First-principles data

According to DFT (PBEsol), Zr3CoBi(100) (space group P2_1/m) (13.5 Å thin film) has a density of states within about 0.2 eV of the Fermi energy of 0.938 states/eV per atom.
At the PET-MAD-S 1.6 (machine-learned potential) level, TaNb5Cd4 (space group Cmmm) shows a polycrystalline shear modulus in the Voigt-Reuss-Hill approximation of 41.55 GPa, a Young's modulus E in the Hill approximation of 110.1 GPa, a highest Γ-point phonon frequency of the simulation cell of 214.5 1/cm, an enthalpy of mixing ΔH_mix from the I4/mmm end members Ta3Cd2 and Nb3Cd2 of -1.274 meV/atom, a Poisson's ratio from the Hill-averaged bulk and shear moduli of 0.325 and an aggregate compressional wave velocity V_P of 4.122 km/s.